Computed values

[r2SCAN+U] Ca3MnO4 [C2/m]: theoretical band gap = 3.5 eV